Computed values

the reaction Rh(acac)3* + O* → Rh(CH3C(O)CHC(CH2)O)(acac)2* + OH* on Rh(211) precovered with 5.6 O per nm² (1.78 nm² cell, acac: acetylacetonate) was studied in optB88-vdW//rev-vdW-DF2 (remark: the same calculation in rev-vdW-DF2 missed its lab check on clean surfaces' barriers; the clean surface's cell may differ in width), where its transition-state destabilisation relative to the clean surface, both energies referenced to the gas (positive = less stable) equals 1.79 eV. Within RPBE//rev-vdW-DF2, the SiH$_{2}$Cl$_{2}$* → SiH$_{2}$Cl* + Cl* elementary reaction on Si-terminated Mo$_{3}$Si ((110) facet) with an Cl precoverage of 8.9 per nm² (periodic surface cell of 1.35 square nanometres) (remark: the layer rearranges into a higher form than its reference, and a lower one may exist; DFT didn't follow the whole path; it binds differently on the clean surface) is found to have a transition-state destabilisation relative to the clean surface, both energies referenced to the gas (positive = less stable) of 4.84 eV. Within optB88-vdW//rev-vdW-DF2, the reaction Ti(N(CH3)2)2Cl2* → Ti(N(CH3)2)Cl2* + N(CH3)2* on Si-terminated C54-TiSi2(111) precovered with 5.1 I per nm² (periodic surface cell of 1.36 square nanometres) (remark: the same calculation in rev-vdW-DF2 missed its lab check on clean surfaces' barriers; the surface itself rearranges; only an estimate, as no saddle converged; it binds differently on the clean surface) is found to have a transition-state destabilisation relative to the clean surface, both energies referenced to the gas (positive = less stable) of 1.56 eV. Within r2SCAN+rVV10//rev-vdW-DF2, the dissociation of SiCl$_{4}$* into SiCl$_{3}$* and Cl* on the Si-terminated NbSi$_{2}$(10-12) surface precovered with 13.7 Si atoms/nm² (periodic surface cell of 1.53 square nanometres) (remark: the same calculation in rev-vdW-DF2 missed its lab check on clean surfaces' barriers; the layer has a lower arrangement that the search missed; it binds differently on the clean surface) is found to have a transition-state destabilisation relative to the clean surface, both energies referenced to the gas (positive = less stable) of -0.12 eV. the reaction Ru(dmbd)(CO)3* + O* → Ru(dmbd)(CO)2* + CO2* on Ru(10-15) precovered with 5.9 O per nm² (1.69 nm² cell, dmbd: 2,3-dimethylbutadiene) was studied in rev-vdW-DF2 (remark: this method missed its lab check on clean surfaces' barriers; the layer rearranges into a higher form than its reference, and a lower one may exist; the search may have missed a lower arrangement of the layer; the clean surface was searched harder than the layer; it binds differently on the clean surface; the clean surface's cell may differ in width; the clean surface's value is doubtful), where its transition-state destabilisation relative to the clean surface, both energies referenced to the gas (positive = less stable) equals 2.13 eV. Within rev-vdW-DF2, the surface reaction SiH$_{3}$N(CH$_{3}$)$_{2}$* → SiH$_{2}$N(CH$_{3}$)$_{2}$* + H* on NiSi (111), Ni/Si-terminated, carrying 1.9 Cp per nm² beforehand (periodic surface cell of 1.54 square nanometres) (remark: this method missed its lab check on clean surfaces' barriers; the saddle has no imaginary mode on a rigid slab; the saddle is mainly another motion than the bond's breaking; the clean surface's cell may differ in width; the clean surface's value is doubtful) is found to have a transition-state destabilisation relative to the clean surface, both energies referenced to the gas (positive = less stable) of 0.51 eV. Within RPBE//rev-vdW-DF2, the reaction Ru(C6H6)(chd)* → Ru(cyclo[CCHCHCHCHCH])(chd)* + H* on Al-terminated RuAl(100) precovered with 22.3 Ru per nm² (1.61 nm² cell, chd: 1,3-cyclohexadiene) (remark: the barrier may be far too high, as the path may not begin at the reactant's lowest pose; the program warned about an electronic state; the search may have missed a lower arrangement of the layer; a lower path, on which other bonds change too, may exist; the barrier may be too low, as DFT didn't follow the whole path; it binds differently on the clean surface) is found to have a transition-state destabilisation relative to the clean surface, both energies referenced to the gas (positive = less stable) of -3.90 eV. Within r2SCAN+rVV10//rev-vdW-DF2, HI* → H* + I* on Si-terminated NiSi$_{2}$(111) with 6.9 I/nm² preadsorbed (periodic surface cell of 1.15 square nanometres) (remark: the same calculation in rev-vdW-DF2 missed its lab check on clean surfaces' barriers; the clean surface's value is doubtful) is found to have a transition-state destabilisation relative to the clean surface, both energies referenced to the gas (positive = less stable) of 0.21 eV. Within optB88-vdW//rev-vdW-DF2, Si$_{2}$H$_{6}$(ads) → SiH$_{3}$SiH$_{2}$(ads) + H(ads) on Si-terminated PtSi(011), axes b < a < c, at an F precoverage of 5.1 nm⁻² (periodic surface cell of 1.58 square nanometres) (remark: the same calculation in rev-vdW-DF2 missed its lab check on clean surfaces' barriers; it binds differently on the clean surface) is found to have a transition-state destabilisation relative to the clean surface, both energies referenced to the gas (positive = less stable) of 0.05 eV. the surface reaction RhCl₃* → RhCl₂* + Cl* over MnP-structured RhSi(011), Si-terminated, axes b < a < c, with a preadsorbed Rh density of 20.2 per nm² (1.58 nm² cell) was studied in optB88-vdW//rev-vdW-DF2 (remark: the same calculation in rev-vdW-DF2 missed its lab check on clean surfaces' barriers; the saddle is mainly another motion than the bond's breaking; the clean surface's value is doubtful), where its transition-state destabilisation relative to the clean surface, both energies referenced to the gas (positive = less stable) equals -1.47 eV. Within rev-vdW-DF2, the surface dissociation step H$_{2}$(ad) → 2 H(ad) on molybdenum(321) with a pre-existing iodine coverage of 6.3 atoms per nm² (periodic surface cell of 1.11 square nanometres) (remark: this method missed its lab check on clean surfaces' barriers; getting through the layer probably has a higher barrier; the saddle is mainly another motion than the bond's breaking; it binds differently on the clean surface) is found to have a transition-state destabilisation relative to the clean surface, both energies referenced to the gas (positive = less stable) of 0.41 eV. Within optB88-vdW//rev-vdW-DF2, the reaction Si3H8* → SiH3SiH2* + SiH3* on Si-terminated CoSi2(111) precovered with 1.3 iPr-amd per nm² (1.49 nm² cell, iPr-amd: N,N'-diisopropylacetamidinate) (remark: the same calculation in rev-vdW-DF2 missed its lab check on clean surfaces' barriers; a lower path, on which other bonds change too, may exist; only an estimate, as no saddle converged; the clean surface's cell may differ in width) is found to have a transition-state destabilisation relative to the clean surface, both energies referenced to the gas (positive = less stable) of 0.06 eV. Within r2SCAN+rVV10//rev-vdW-DF2, the reaction Al(C2H5)3* → Al(C2H5)2* + C2H5* on Al/Sc-terminated Al3Sc(111) precovered with 6.9 Cl per nm² (1.16 nm² cell) (remark: the same calculation in rev-vdW-DF2 missed its lab check on clean surfaces' barriers; the layer rearranges into a higher form than its reference, and a lower one may exist; it binds differently on the clean surface) is found to have a transition-state destabilisation relative to the clean surface, both energies referenced to the gas (positive = less stable) of 0.75 eV. the dissociation of SiH$_{3}$CH$_{3}$* into SiH$_{2}$CH$_{3}$* and H* on the Si-terminated TaSi$_{2}$(10-12) surface precovered with 11.8 Si atoms/nm² (periodic surface cell of 1.53 square nanometres) was studied in optB88-vdW//rev-vdW-DF2 (remark: the same calculation in rev-vdW-DF2 missed its lab check on clean surfaces' barriers; it binds differently on the clean surface), where its transition-state destabilisation relative to the clean surface, both energies referenced to the gas (positive = less stable) equals 0.77 eV. Within r2SCAN+rVV10//rev-vdW-DF2, Ni(CH$_{2}$CHCH$_{2}$)$_{2}$* → Ni(CH$_{2}$CHCH$_{2}$)(CH$_{2}$CHCH)* + H* on the Ni-terminated δ-Ni$_{2}$Si(100) surface (b < a < c setting) with 13.4 Si/nm² preadsorbed (periodic surface cell of 1.05 square nanometres) (remark: the same calculation in rev-vdW-DF2 missed its lab check on clean surfaces' barriers; the surface itself rearranges; it binds differently on the clean surface) is found to have a transition-state destabilisation relative to the clean surface, both energies referenced to the gas (positive = less stable) of 0.51 eV. Within rev-vdW-DF2, the reaction Al(CH3CH(CH2)CH3)3* → Al(CH3CH(CH2)CH3)2* + CH3CH(CH2)CH3* on Al/Ni-terminated NiAl(110) precovered with 2.4 Me-amd per nm² (1.64 nm² cell, Me-amd: N,N'-dimethylacetamidinate) (remark: this method missed its lab check on clean surfaces' barriers; the layer rearranges into a higher form than its reference, and a lower one may exist; it binds differently on the clean surface) is found to have a transition-state destabilisation relative to the clean surface, both energies referenced to the gas (positive = less stable) of 1.17 eV.